formula & symmetry & case & method & remark & calculated band gap [eV] \\
\hline
CsKMoOF5 & Imm2 & - & LDA & - & 0.8 \\
BaCo2Si2(101) surface & I4/mmm & 11.1 Å thick & r²SCAN & - & 0.0 \\
Mg2Cd3Se2Te3(100) surface & I-4m2 & 8.9 Å thick & HSE06 & - & 2.4 \\
Sc2Ir3Ga & P-3m1 & (10-10) surface, 3.8 Å film & HSE06 & doubtful & 0.4 \\
Cs2In2As2O & C2/m & (010) surface, 10.8 Å film & GGA-PBEsol & - & 0.8 \\
MgPb2SnSe4 & C2/m & (010) surface, 4.2 Å film & HSE12 & - & 2.7 \\
Ru5Ir & P-62m & (10-10) surface, 8.1 Å film & HSE06 & - & 0.0 \\
La4SeS3O4 & Cm & - & AM05 & - & 1.0 \\
Al5Se8 & F-43m & (001) surface, 10.4 Å film & PBEsol+D3 & - & 0.0 \\
Ba3Ca3AsP5 & R3 & - & r2SCAN+rVV10 & - & 0.5 \\
InGaAl8P8Sb2 & C2 & - & M08-SO & - & 2.7 \\
CdCoOS & - & (100)-oriented film, thickness: approx. 11 Å, indexing: ordered cell, substitution: Ca for outermost Cd & GGA-PBEsol & doubtful: the cells may differ in a second way, such as a distortion that only some of them made, so their differences needn't come from the stated change & 0.0 \\
ScTaO4 & Cmmm & - & MS-PBEl & - & 2.8 \\
LaPdCuSn2 & P21/m & - & GGA-PBEsol & - & 0.0 \\
SnGe2Se2Te(010) surface & Cmc21 & 9.1 Å thick & N12-SX & - & 1.1 \\
TiSn3S3Se5 & Pm & nanosheet, 2-layer slab & HSEsol+SOC & - & 0.6 \\